First-principles data

Crystal	Symmetry	Method	net magnetization [μB per atom]
CsAgIn2Te4	P3121	r²SCAN	0.00
CoO₂	Pa3̄, No. 205	r²SCAN	0.33
BeCP₂	I4̄2d, No. 122	HSE06	0.00
TiH₂	R3̄m, No. 166	vdW-DF3-opt2	0.00
KGa₅SnP₆	R3m, No. 160	HSE06	0.00
CsTl₃Sn₄S₆	P1̄, No. 2	r2SCAN+rVV10	0.00
KAuO₂	Cmce, No. 64	r²SCAN	0.00
Sc(C₂H₃O₂)(OCN)F	P1, No. 1	HSE06	0.00
Nb₄Ni₈Zn₃Al	Pm3̄m, No. 221	r²SCAN	0.00
WO2(SeO3)	P21/c	r2SCAN+D4	0.00
Li4Mg4Pt3AuIn4	P-43m	PBEsol	0.00
Ti₃TaN₄	Pm3̄m, No. 221	r²SCAN	0.00
Ag₂MnO₃	P4₁2₁2, No. 92	r2SCAN+U	0.50
CaMnBi2	P4/nmm	r2SCAN+rVV10	0.00
Tl₃Ge₃S₂	P3̄m1, No. 164	r2SCAN+rVV10	0.00
GeSbSe	P-3m1	rev-vdW-DF2	0.00
NaVN₂	I4̄2d, No. 122	HSEsol	0.00
Sr₂CaAs₂	I4̄2d, No. 122	r2SCAN+rVV10	0.00
Bi12PtIr15Sb5S15	R3	r2SCAN+rVV10	0.00
Be₃PdTe₄	P4₂/mmc, No. 131	r2SCAN+rVV10	0.00
Na₄Bi₃	Pmmm, No. 47	vdW-DF3-opt2	0.00
GaTa₃N₆	Cmc2₁, No. 36	r2SCANh	0.00
BeF₂	Cmc2₁, No. 36	r2SCAN+rVV10	0.00
BP₄O₇N₃	Cc, No. 9	r²SCAN	0.00